First-principles data

We ran HSE06-D3(BJ)//r2SCAN+rVV10 on the reaction Si3H8(g) → SiH(SiH3)2* + H* (dissociative adsorption) at two bonded surface atoms (bare Si and bare Si) on otherwise H-covered Si(110) (1.25 nm² cell) (remark: not checked against measurements) and found that its adsorption energy before reaction (negative if bound) is -0.84 eV and its reaction energy relative to the separated reactants is -2.77 eV.
We ran transition-state theory on r2SCAN+rVV10 on the reaction nPrCOOH → C4H7O2* + H* (by C-H scission; nPrCOOH = butanoic acid) on bare W(110) (1.13 nm² cell, gas at 10 Pa) (remark: this method missed its lab check on sticking probabilities) and found that its log10 of the rate constant of the reverse reaction in s⁻¹ at 250 °C is 6.0 and its log10 of the reactive uptake coefficient at 250 °C is 0.0.
When the reaction Si(GeH₃)(SiH₃)(OH)-H + F⁻ (Si-H cleavage, aqueous, SiGe cluster model) (3 additional explicit water molecules, 1 M etchant, associative mechanism) is calculated with ωB97M-V/SMD//B3LYP-D4 (remark: this method missed its lab check; no saddle was found, so a constrained structure stands in for it), the electronic energy of the silicon–hydrogen bond cleavage transition state (TS2) referenced to the infinitely separated reactants is 27.3 kJ/mol.
When the gas-phase dissociation ZnCl2(OMe2)⁺ → ZnCl2⁺ + Me2O is calculated with ωB97M-V//ωB97X-D3(BJ) (remark: not checked against measurements), the 0 K dissociation energy is 2.38 eV.
When aqueous [GeF2(OH)2(H2O)2] (octahedral, singlet) is calculated with ωB97M-V/SMD//B3LYP-D4 with no outer waters, the highest occupied molecular orbital (HOMO) energy is -11.369 eV, the E(LUMO) (may correspond to a diffuse state) is 0.485 eV, the solvation free energy (continuum model) is -153.7 kJ/mol and the net dipole moment is 11.53 D.
When Co migration by the interstitial mechanism in Nb2N (space group P-31m) is calculated with optB86b-vdW on r2SCAN geometries (remark: not checked against measurements; a lower path may be missing), the in-plane migration barrier, (001) plane is 1.35 eV, the upper bound on the 3D migration barrier is 2.21 eV and the dissolution energy of Co at the rate-limiting saddle point (reference: bulk cobalt) is 4.52 eV.
When a C interstitial (Cᵢ) in beta-silicon nitride (charge +3, spin 1/2, about Cs symmetry, nucleus: Si with 4 N at 1.70 to 1.86 Å, 2.83 Å from the atom with the most spin, mean of 2 alike) is calculated with r2SCAN on HSE06 geometries, the spin density integrated over the atom's Voronoi cell is 0.013 electrons.
We ran HSE06-D3(BJ)//r2SCAN+rVV10 with a CCSD(T) cluster correction on the reaction Si-H* + MoO2Cl2 → Si-MoO2Cl* + HCl (ligand exchange on a hydrogen-ended surface) on dimerized Si₀.₅Ge₀.₅(100)-2×1 with one H adsorbed at each end of every dimer (cell cross-section 1.22 nm² parallel to the surface) (remark: not checked against measurements; one random arrangement of the alloy) and found that its product desorption energy is 0.27 eV.
When the reaction O-H* + Ru(tmm)(CO)3 → O-Ru(CO)3(tmm·H)* (Ru(tmm)(CO)3 = tricarbonyl(trimethylenemethane)ruthenium) at a full inhibitor layer of acetylacetone (enol) (bound by Hacac + OH* → C5H7O2* + H2O; 2.8 per nm²) on wurtzite-structure (B4) CoO(0001) with 5.7 bridging OH per nm², standing in for the native oxide of cobalt (1.40 nm² slab cell, gas phase at 10 Pa) is calculated with transition-state theory on r2SCAN+rVV10 (remark: not checked against measurements; from a constrained structure, not a true saddle; other bonds change too; with estimated vibrations), the log10 of the net turnover frequency in s⁻¹ at 150 °C, neglecting competing reactions is -22.2, the log10 of the net turnover frequency in s⁻¹ at 250 °C, neglecting competing reactions is -18.1 and the log10 of the net turnover frequency in s⁻¹ at 350 °C, neglecting competing reactions is -15.3.
When gaseous Ga(CF3)3 (name: tris(trifluoromethyl)gallium) is calculated with ωB97M-V//ωB97X-D3(BJ), the root-mean-square (RMS) radius of the orbital occupied by the extra electron in the geometry-optimized anion is 1.8 Å.
When the gas-phase dissociative ionization e⁻ + nPrCOOH → CH3CH2CHC(O)OH + H⁺ + 2 e⁻ (parent molecule: butyric acid) is calculated with r2SCAN-D4//ωB97X-D3(BJ), the thermochemical onset at 0 K is 17.31 eV.
We ran HSE06 on r2SCAN geometries on an O atom (neighbours Ga at 1.84 Å (which has 4 O), Ga at 1.84 Å (4 O), Zn at 2.05 Å (4 O); 2.13 Å from the defect) at an O vacancy (charge +2; the missing O was bonded to 1 Ga and 2 Zn; nearest metals Ga at 1.9 Å, Zn at 2.9 Å, Ga at 2.9 Å, Zn at 3.0 Å and Zn at 3.1 Å) in amorphous Ga-Zn oxide (Ga:Zn = 2:1) (remark: such values missed their lab check; a learned potential made the glass) and found that its ¹⁷O QCC (C_Q) is 4.63 MHz and its η_Q is 0.84.